First-principles data

NH3* → NH2* + H* on Rh(111) already carrying 3.0 × 10¹⁴ PF3/cm², simulation cell of 1.01 nm² in the surface plane by harmonic transition-state theory on optB88-vdW//rev-vdW-DF2 (remark: the same calculation in rev-vdW-DF2 missed its lab check on clean surfaces' barriers; any barrier to entering the layer is left out) => log10 of the reaction probability per collision from the gas (300 °C, if the layer doesn't block it) -4.2
the reaction HCOOH* → COOH* + H* on Ru(0001) precovered with 5.9 Cl per nm², 1.02 nm² cell by harmonic transition-state theory on RPBE//rev-vdW-DF2 (remark: any barrier to entering the layer is left out) => log10 of the reaction probability per collision from the gas (300 °C, if the layer doesn't block it) -11.5
bond-breaking step MoO2Br2* → MoOBr2* + O* on silicon-precovered molybdenum (321), 5.4 Si nm⁻², simulation cell of 1.11 nm² in the surface plane by harmonic transition-state theory on RPBE//rev-vdW-DF2 (remark: may be too fast, as any rise to the separated fragments isn't counted) => log10 of the reaction probability per collision from the gas (300 °C) 0.0
reaction Ir(cod)(Cp)* → Ir(cod)* + (Cp)* on Ir(111) precovered with 7.4 O per nm², 1.61 nm² cell, cod: 1,5-cyclooctadiene by harmonic transition-state theory on RPBE//rev-vdW-DF2 (remark: any barrier to entering the layer is left out; DFT didn't follow the whole path; may be too fast, as any rise to the separated fragments isn't counted) => log10 of the reaction probability per collision from the gas (300 °C, if the layer doesn't block it) -27.5